Calculated properties

At the r2SCAN meta-GGA level, monoclinic La2CuGe2 (space group C2/m, #12) shows an electrons per atom (filled shells, Ge 4s) of 1.4, a band centre from the Fermi level (filled shells, Ge 4s) of -8.47 eV, an electrons per atom (filled shells, Ge 4p) of 3.0 and a band centre from the Fermi level (filled shells, Ge 4p) of -2.31 eV. According to r2SCAN meta-GGA, tetragonal ordered Sr0.5Ca0.5TcO4 (space group I-4, #82) has an electrons per atom (filled shells, Tc 4d) of 4.4, a band centre from the valence band top (filled shells, Tc 4d) of -6.41 eV, an electrons per atom (filled shells, O 2p) of 4.9 and a band centre from the valence band top (filled shells, O 2p) of -4.70 eV. According to r2SCAN meta-GGA, orthorhombic CrMnPt2 (space group Pmmm, #47) has an electrons per atom (filled shells, Cr 3d) of 4.9, a band centre from the Fermi level (filled shells, Cr 3d) of -2.03 eV, an electrons per atom (filled shells, Mn 3d) of 5.5, a band centre from the Fermi level (filled shells, Mn 3d) of -3.19 eV, an electrons per atom (filled shells, Pt 5d) of 9.0 and a band centre from the Fermi level (filled shells, Pt 5d) of -3.70 eV. According to r2SCAN meta-GGA, tetragonal In5Al (space group I4/mcm, #140) has an electrons per atom (filled shells, In 5s) of 1.3, a band centre from the Fermi level (filled shells, In 5s) of -4.70 eV, an electrons per atom (filled shells, In 5p) of 1.7, a band centre from the Fermi level (filled shells, In 5p) of -3.51 eV, an electrons per atom (filled shells, Al 3p) of 2.0 and a band centre from the Fermi level (filled shells, Al 3p) of -4.05 eV. At the r2SCAN+rVV10 level, orthorhombic TlCeZnSe3 (space group Cmcm, #63) shows an electrons per atom (filled shells, Zn 3d) of 10, a band centre from the valence band top (filled shells, Zn 3d) of -7.71 eV, an electrons per atom (filled shells, Se 4p) of 4.7 and a band centre from the valence band top (filled shells, Se 4p) of -2.97 eV. At the r2SCAN+rVV10 level, Eu4Bi3 (space group I-43d) shows an electrons per atom (filled shells, Eu 5d) of 1.5, an electrons per atom (filled shells, Eu 4f) of 6.8, a band centre from the Fermi level (filled shells, Eu 4f) of -0.26 eV, an electrons per atom (filled shells, Bi 6s) of 1.5, a band centre from the Fermi level (filled shells, Bi 6s) of -10.18 eV and an electrons per atom (filled shells, Bi 6p) of 3.7. At the r2SCAN+U level, monoclinic PbNiSi2O6 (space group C2/c, #15) shows an electrons per atom (filled shells, Pb 6s) of 1.9, a band centre from the valence band top (filled shells, Pb 6s) of -4.98 eV, an electrons per atom (filled shells, Pb 6p) of 0.8, a band centre from the valence band top (filled shells, Pb 6p) of -3.75 eV, an electrons per atom (filled shells, Ni 3d) of 8.2 and a band centre from the valence band top (filled shells, Ni 3d) of -2.74 eV. According to r2SCAN meta-GGA, rhombohedral Sc4MgPdGa2 (space group R-3m, #166) has an electrons per atom (filled shells, Ga 4p) of 3.0 and a band centre from the Fermi level (filled shells, Ga 4p) of -2.32 eV.